First-principles data

We ran r2SCAN+rVV10 on a nanosheet of PbO (P4/nmm) (3L) and found that its IP is 4.40 eV.

We ran MS2 on Ba2P (10-11) (R-3m) (7.8 Å thin film) and found that its computed band gap is 0.00 eV.

When a nanosheet of GeSb2Se2Te2 (R3m) (layer count 1) is calculated with HSE06 (remark: doubtful), the IP is 5.31 eV.

We ran PBEsol on ordered AlAs0.5P0.5 (010) (Pmc21) (6.8 Å thin film) and found that its E_surf is 0.73 J/m2.

When ordered W0.5Mo0.5Se0.5Te1.5 (P21/m) is calculated with r2SCAN+rVV10, the computed band gap is 0.86 eV.

When neutral antisite Si on the Ge sublattice in ordered Ge1.5Si1.5N4 (P-6) (28 atoms per supercell, pure elements as reference) is calculated with PBEsol, the formation energy E_f is -2.38 eV.

When neutral antisite Ni on the Al sublattice in CoNi3Al4 (Im-3m) (32 atoms per supercell, pure elements as reference) is calculated with PBEsol, the formation energy E_f is 1.02 eV.

We ran r²SCAN on a neutral B vacancy (next to 3 N) in B3N2P (P3m1) (24-atom cell) and found that its average displacement of first-nearest-neighbor atoms away from the defect site is 0.168 angstrom and its largest host-atom relaxation distance is 0.192 angstrom.

We ran PET-MAD-S 1.6 (machine-learned potential) on ordered Cs0.75Rb0.25Br0.5I0.5 (R-3m) (remark: without LO-TO splitting) and found that its highest optical phonon frequency at Γ is 96 cm^-1.

We ran PBEsol on B substituting for Si in beta-SiC (on 1 of 16 sublattice sites) and found that its ΔE_sub is 2.37 eV.

We ran PBEsol on KRbZrF6 (P-3m1) and found that its m_e* is 3.31 m_0.

We ran PBEsol on Hf3Nb5N8 (Pmm2) and found that its lattice parameter a is 3.016 angstrom, its b is 10.94 angstrom and its unit-cell parameter c is 5.230 angstrom.